{"formula": "Ag diffusion along the coincidence interface of Cu(111) with bcc Ta(110)", "case": "heterointerface cell of 14:10 surface cells at 10.2°, Ta lattice strained to fit by 3.1% and -2.7%", "xc": "DFT (PBEsol)", "remark": "the same calculation in r2SCAN missed its lab check; an idealized interface", "migration barrier of the pair of substitutional Ag and a vacancy on Cu sites (along [-101]) [eV]": 1.07, "migration barrier of the pair of substitutional Ag and a vacancy on Cu sites (along [1-21]) [eV]": 1.07}
{"formula": "initially clean Al(111) with 10.9 Br atoms added per nm²", "case": "recoil ejection of AlBr2 from the surface, AlBr2 with 2 Al-Br bonds to the surface given 1.834 eV of translational energy straight out along the normal, its Al starting 2.06 Å under the highest atom, single run in a 0.83 nm² cell at 0 K", "xc": "r2SCAN molecular dynamics", "remark": "may be off, as the trajectory didn't conserve energy well", "angle of its flight from the normal (as the AlBr3 comes clear) [degrees]": 33, "kinetic energy of its lateral motion (as the AlBr3 comes clear) [eV]": 0.05, "kinetic energy of its rotation and vibration (as the AlBr3 comes clear) [eV]": 0.12, "kinetic energy of the slab (as the AlBr3 comes clear) [eV]": 0.39, "largest displacement in the slab (as the AlBr3 comes clear) [Å]": 1.85}
{"formula": "4H-SiC", "sg": "P63mc", "case": "Nb on Si's site, in its lowest form at each charge", "xc": "HSE06 hybrid DFT", "remark": "not checked against measurements", "transition level above valence band (0/-1) [eV]": 2.80, "pressure coefficient of the transition level's height above the valence band (0/-1) [meV/GPa]": 7, "pressure coefficient of the transition level's depth below the conduction band (0/-1) [meV/GPa]": -5}
{"formula": "first transition state in the aqueous oxidation of the Si-Si bond of SiHF2-SiH3 (a cluster model of silicon) by ClO⁻", "case": "3 further explicit waters, etchant at 1 mol/L, multistep oxidation; at this point: Si-O forms", "xc": "ωB97M-V/SMD//B3LYP-D4", "remark": "the vibrations don't confirm a saddle", "Si-Si Wiberg bond order (bond to the leaving group)": 0.95, "intrinsic atomic orbital charge on the central Si [e]": 1.31, "intrinsic atomic orbital charge on the leaving Si [e]": 0.35, "Si-O Wiberg bond order (forming bond)": 0.14}
{"formula": "monoclinic HfO2", "case": "N–Sn defect pair (N_i–Sn_Hf), lowest-energy configuration for each charge state", "xc": "HSE06 hybrid DFT", "remark": "not checked against measurements", "relaxation volume (charge -1, Fermi level at the valence band top) [Å³]": 3.3, "relaxation volume (charge -1, Fermi level at the conduction band bottom) [Å³]": 3.3, "slope of the formation energy with tensile biaxial strain in the (001) plane (charge -1, Fermi level at the valence band top) [meV/%]": -151, "slope of the formation energy with tensile strain under uniaxial stress along [100] (charge -1, Fermi level at the valence band top) [meV/%]": -37}
{"formula": "interstitial H near the interface of HfO2/SiO2 on Si(110)", "case": "1.2 Å into the Si from interface 1, the upper (110) face of Si against SiO2, bonded to 1 O at charge +1, bonded to 1 Si at charge -1", "xc": "HSE06 hybrid DFT", "remark": "one site in one model", "net spin moment (charge state 0) [μB]": 1, "length of the H atom's shortest bond, to Si (charge state 0) [Å]": 1.528, "intrinsic atomic orbital (IAO) charge of the H atom (charge state 0) [e]": -0.12, "largest Hirshfeld spin of one atom, on Si (charge state 0) [μB]": 0.40}
{"formula": "bare Mo(110)", "case": "band of the C-C stretch of CH bonded to two C and Co (mixed with the bend of CH bonded to two C and Co; the higher in wavenumber of 2 such; 2 modes per cell) at the reacting site after the step CoCp(CO)2 → Co(C5H5)(CO)* + CO*, 1.1 nm² cell", "xc": "DFT (PBEsol)", "remark": "such values missed their lab check in r2SCAN+rVV10; the product may have lower forms", "harmonic wavenumber (intensity-weighted mean) [cm-1]": 1334}
{"formula": "reaction iPr-amd* → CH3CH(CH3)NC(CH2)NCH(CH3)CH3* + H* on Co/Si-terminated CoSi2(110)", "case": "iPr-amd: N,N'-diisopropylacetamidinate", "xc": "rev-vdW-DF2", "remark": "not checked against measurements", "reaction energy (each species adsorbed separately) [eV]": 0.39}